First-principles data

* RbCaBr2F (P4/mmm): r2SCAN+rVV10 Ca–F nearest-neighbor distance 2.16 angstrom, Ca–Br nearest-neighbor distance 2.89 angstrom, Rb–Br nearest-neighbor distance 3.61 angstrom
* La3FeSiS7 (P63): r2SCAN Si–S nearest-neighbor distance 2.10 angstrom, Fe–S nearest-neighbor distance 2.55 angstrom, La–S nearest-neighbor distance 2.84 angstrom
* Cu2MoTe4 (I-42m): r2SCAN+rVV10 Cu–Te nearest-neighbor distance 2.56 angstrom, Mo–Te nearest-neighbor distance 2.57 angstrom
* cesium bromodiiodide (CsI2Br) (Pnma): r2SCAN+rVV10 closest I–I contact distance 2.83 angstrom, I–Br nearest-neighbor distance 2.87 angstrom, Cs–Br nearest-neighbor distance 3.58 angstrom
* BaIn2ZrF8 (P2/m): r2SCAN Zr–F nearest-neighbor distance 2.00 angstrom, In–F nearest-neighbor distance 2.57 angstrom, Ba–F nearest-neighbor distance 2.63 angstrom
* Ca2Sn2S5 (Cmc2_1): r2SCAN+rVV10 Sn–S nearest-neighbor distance 2.34 angstrom, Ca–S nearest-neighbor distance 2.80 angstrom
* C14H11N3O5 (P-1): r2SCAN+rVV10 C–H nearest-neighbor distance 1.08 angstrom, C–O nearest-neighbor distance 1.22 angstrom, O–N nearest-neighbor distance 1.22 angstrom, closest C–C contact distance 1.38 angstrom, C–N nearest-neighbor distance 1.40 angstrom
* YPt4CuGa2 (R-3m): r2SCAN Pt–Cu nearest-neighbor distance 2.50 angstrom, Pt–Ga nearest-neighbor distance 2.52 angstrom, Y–Pt nearest-neighbor distance 3.01 angstrom
* ordered Hf0.5Ti0.5Zn2 (F-43m): r2SCAN closest Zn–Zn contact distance 2.54 angstrom, Hf–Zn nearest-neighbor distance 2.98 angstrom, Ti–Zn nearest-neighbor distance 2.98 angstrom
* Cs2RbBi2Br9 (P321): r2SCAN+rVV10 Bi–Br nearest-neighbor distance 2.73 angstrom, Rb–Br nearest-neighbor distance 3.56 angstrom, Cs–Br nearest-neighbor distance 3.83 angstrom
* BaMgGa2Sn2 (P-3m1): r2SCAN Ga–Sn nearest-neighbor distance 2.81 angstrom, Mg–Ga nearest-neighbor distance 3.04 angstrom, Ba–Sn nearest-neighbor distance 3.57 angstrom
* Mn2NiSi (F-43m): r2SCAN closest Mn–Mn contact distance 2.50 angstrom, Mn–Ni nearest-neighbor distance 2.50 angstrom, Mn–Si nearest-neighbor distance 2.50 angstrom
* Mn2Pd8Si (Immm): r2SCAN Pd–Si nearest-neighbor distance 2.31 angstrom, Mn–Pd nearest-neighbor distance 2.69 angstrom, closest Pd–Pd contact distance 2.72 angstrom
* Ca3Al5 (P6_3/mmc): r2SCAN closest Al–Al contact distance 2.71 angstrom, Ca–Al nearest-neighbor distance 3.10 angstrom
* K2TbPuTe4 (P2/m): r2SCAN+rVV10 Tb–Te nearest-neighbor distance 3.10 angstrom, Pu–Te nearest-neighbor distance 3.15 angstrom, K–Te nearest-neighbor distance 3.47 angstrom
* Tl4MnCl6 (P4/mnc): r2SCAN+U+rVV10 Mn–Cl nearest-neighbor distance 2.49 angstrom, Tl–Cl nearest-neighbor distance 3.09 angstrom